Computed values

r2SCAN+rVV10 predicts that neutral V_Cr (site 3 of 3) in Ti3Cr3CN5 (P3m1) (48-atom supercell) (remark: not the ground state) has a density of states within about 0.4 eV of the Fermi level of 0.419 states/eV per atom, a spin polarisation near the Fermi level of 44.76 %, a net spin moment of the cell of 28.28 μB and a largest spin moment on one atom of 2.542 μB. WC predicts that Sc3SnS2 (C2/m) has a density of states within about 0.4 eV of the Fermi level of 0.597 states/eV per atom. HSE predicts that Au_Rh in IrRhNi2 (I-4m2) (1/9 substitution) has a density of states within about 0.4 eV of the Fermi level of 0.798 states/eV per atom. HSE predicts that Y_Nb in hexagonal niobium diboride (12.5% Y-doped) has a density of states within about 0.4 eV of the Fermi level of 0.270 states/eV per atom. GGA-PBEsol gives neutral Zr_Ga in Zr5Ga2Sb (Fmmm) (32-atom supercell) a density of states within about 0.4 eV of the Fermi level of 0.938 states/eV per atom. DFT-LDA predicts that V3Mo3B4 (C2) has a density of states within about 0.4 eV of the Fermi level of 0.462 states/eV per atom. optPBE-vdW predicts that a neutral O interstitial in Y2C electride (R-3m) (36-atom cell) has a density of states within about 0.4 eV of the Fermi level of 0.742 states/eV per atom. BLYP predicts that TaRhCu4 (F-43m) has a density of states within about 0.4 eV of the Fermi level of 0.438 states/eV per atom. rVV10 predicts that NbWS2Se2 (Cm) has a density of states within about 0.4 eV of the Fermi level of 0.464 states/eV per atom. MS-B86bl gives Pb_Zr in 1T-zirconium ditelluride (5.56% Pb-doped) a density of states within about 0.4 eV of the Fermi level of 0.305 states/eV per atom. r²SCAN gives a neutral H interstitial in CoSe (P-3m1) (36-atom cell) a density of states within about 0.4 eV of the Fermi level of 0.902 states/eV per atom. GGA-PBEsol gives Fe2CrCSn (P4/mmm) a density of states within about 0.4 eV of the Fermi level of 0.919 states/eV per atom, a spin polarisation near the Fermi level of -18.23 %, a shear modulus (Hill average) of 114.5 GPa, a Young's modulus (Hill average) of 288.0 GPa, an elastic constant C11 of 364.2 GPa and an elastic constant C12 of 71.31 GPa. optB88-vdW gives Sb_Si in ThSi2-type yttrium disilicide (I41/amd) (1/36 substitution) a density of states within about 0.4 eV of the Fermi level of 0.416 states/eV per atom. r2SCAN+SOC predicts that neutral V_Se (next to 1 Sn and 2 Ti) in TiSn2PtSe8 (P2/m) (24-atom supercell) has a density of states within about 0.4 eV of the Fermi level of 0.169 states/eV per atom. HISS gives Rh_Fe in L12 Ni3Fe (Pm-3m) (1/8 substitution) a density of states within about 0.4 eV of the Fermi level of 0.218 states/eV per atom, a spin polarisation near the Fermi level of -24.51 %, a net spin moment of the cell of 39.77 μB and a largest spin moment on one atom of 3.450 μB. r²SCAN predicts that Ta_Nb in Zr5NbCN5 (P4/mmm) (1/4 substitution) has a density of states within about 0.4 eV of the Fermi level of 0.278 states/eV per atom.